At the rev-vdW-DF2//r2SCAN+rVV10 level, the etch step Cl2(g) → Cl (on the site's neighbour Si) + Cl (on the site's own Si), with the surface's Si-Si (the named bond) parted (the first reaction of Cl2 near the Si-Si dimer bond of (*O)(*Si)(*SiCl)SiCl; O inserted in one of its back bonds) on Si(100)-2×1 with the dangling bond of every dimer atom saturated by one Cl (cell area 1.18 nm²) (remark: r2SCAN+rVV10 missed its lab check on barriers; another bond may react more easily) shows an activation energy from the adsorbed state of 0.46 eV, a TS energy relative to isolated reactants of 0.25 eV, a reverse activation energy of 2.45 eV and an Ea,overall (largest value of later-state energy minus earlier-state energy) of 0.46 eV. According to binary-encounter-Bethe (BEB) theory on Hartree-Fock orbitals with an ωB97M-V threshold, gaseous Ga(CF3)2 (name: bis(trifluoromethyl)gallium) (remark: not checked against measurements) has a peak electron-impact TICS of 10.9 Å² and an electron kinetic energy at the ionisation cross-section peak (E_peak) of 118 eV. According to ωB97M-V//ωB97X-D3(BJ), MoBr(CO)2(g) dissociating to MoBr(CO)(g) and CO(g) (remark: not checked against measurements; a ground state's spin is unsure) has a bond dissociation energy at 0 K of 1.17 eV. At the a mean-field microkinetic model on optB88-vdW//rev-vdW-DF2 (worse than guessing on published processes) level, WSi2 thermal ALD with alternating W(CO)6 and Si3H8 pulses, W(CO)6 first, on Si-terminated tetragonal WSi2(112) (doses: 10 Pa for 2 s then 100 Pa for 10 s, with 5 s purges) (remark: this model missed its lab check; growth from the precursor alone may be false; the model has no sink for the precursor's carbon, so any that stays limits growth; saturation is unsure, as dense layers rebuild the surface; unlimited, CVD-like growth from an endless supply of gas) shows a net per-cycle Si growth at 400 °C of 64 atoms/nm² and a net per-cycle W growth at 400 °C of 32 atoms/nm². At the r2SCAN+rVV10 level, layer-ordered wurtzite GaN with Sc on 16.7% of cation sites, all in every second (0001) cation layer (no applied stress or strain, modeled with a Ga40Sc8N48 cell) shows an average AIM (Bader) charge of Ga of 1.65 e, an average AIM (Bader) charge of Sc of 1.89 e and an average AIM (Bader) charge of N of -1.69 e. According to PBEsol on rescaled r2SCAN geometries, F at a vacancy trap on the Ta sublattice of TaN [P-62m, hexagonal] (lowest in energy of the symmetry-distinct Ta sites) (remark: not checked against measurements) has a log10 of the vacancy concentration per host atom required to trap 50% of the F at 100 °C of -26.5, a log10 of the vacancy concentration per host atom required to trap 50% of the F at 400 °C of -15.1 and a log10 of the vacancy concentration per host atom required to trap 50% of the F at 800 °C of -9.8. According to r²SCAN, H at an interstitial site in amorphous Ga-Zn oxide (Ga:Zn = 1:5 at. ratio) (defect charge -1, H bridging two Zn at 1.64 and 1.70 Å, H to nearest O 2.56 Å) (remark: a learned potential made the glass; this method's wavenumbers just missed their lab check) has a highest H vibrational frequency in the harmonic approximation of 1548 cm⁻¹ and a H Bader charge of -0.43 e. At the r2SCAN with spin–orbit coupling + Boltzmann transport with a constant relaxation time level, PtTe [R-3m, rhombohedral] (geometry optimized at the r²SCAN level) (remark: the same calculation in r2SCAN missed its lab check on Hall coefficients for a constant mean free path; without dispersion, so weakly bound layers or chains may lie too far apart) shows an initial slope dρ_H/dB of the ordinary Hall resistivity for B ∥ a at 295 K (negative if electron-like) of 1.72 ×10⁻¹⁰ m³/C, a RH (ordinary, B → 0, B ∥ c, T = 295 K, negative if electron-like) of 2.19 ×10⁻¹⁰ m³/C and a low-field ordinary Hall constant at 295 K, averaged over field directions (positive if hole-like) of 1.87 ×10⁻¹⁰ m³/C.